Computed values

HSE06 gives Gd,Ga-codoped m-ZrO2 (P21/c), 6.25% Gd and 6.25% Ga per cation site, compensating V_O on 3.12% of O sites (stress-free, one quasi-random Zr28Gd2Ga2O62 cell) a mean static permittivity (at fixed strain) of 19.3, a lowest principal static permittivity (at fixed strain) of 16.8, a middle principal static permittivity (at fixed strain) of 20.0 and a highest principal static permittivity (at fixed strain) of 21.2.
r2SCAN+rVV10 gives vacancy-compensated Zn-doped Pca2₁ ZrO2, Zn on 9.38% of cation sites and vacancies on 4.69% of O sites (stress-free, one quasi-random Zr29Zn3O61 cell) a mean static permittivity (at fixed strain) of 24.3, a static permittivity along the long axis a (at fixed strain) of 21.5, a static permittivity along b (at fixed strain) of 24.5 and a static permittivity along the polar axis c (at fixed strain) of 26.8.
LDA predicts that gallium- and fluorine-doped tetragonal ZrO2 (space group P42/nmc) with Ga on 12.5% of the cation sites and F on 6.25% of the anion sites (stress-free, one quasi-random Zr28Ga4O60F4 cell) (remark: the same calculation in r2SCAN+rVV10 missed its lab check; the tetragonal cell is distorted, and is tetragonal only on average) has a mean static permittivity (at fixed strain) of 33.6, a lowest principal static permittivity (at fixed strain) of 19.7, a middle principal static permittivity (at fixed strain) of 39.5 and a highest principal static permittivity (at fixed strain) of 41.7.
r2SCAN+rVV10 with PBEsol's Born charges and ε∞ predicts that a (001)-stacked superlattice of MgO and BeO, both in the sodium chloride structure (5 and 1 cation planes in turn, stress-free, space group P21, pseudocubic axes a ≤ b, single domain at 0 K and fixed strain) (remark: not checked against measurements; functionals give different space groups; r2SCAN+rVV10 misses the rise in permittivity seen in real (Be,Mg)O films) has a mean static permittivity of 10.0, a static permittivity normal to the layers of 11.5, a static permittivity along a of 9.18, a static permittivity along b of 9.41 and a static permittivity along c of 11.5.